Computed values

Task: estimate the r²SCAN result for KBa2RhH8 in P-3m1.
Answer: d_NN(Rh–H) 1.65 Å, d_NN(Ba–H) 2.65 Å and d_NN(K–H) 3.09 Å

Q: What does r²SCAN give for Hf2NbMn8Al in P3m1?
A: The d_NN(Mn–Mn) is 2.45 Å, the d_NN(Mn–Al) is 2.88 Å, the d_NN(Hf–Mn) is 2.91 Å and the d_NN(Nb–Mn) is 2.91 Å.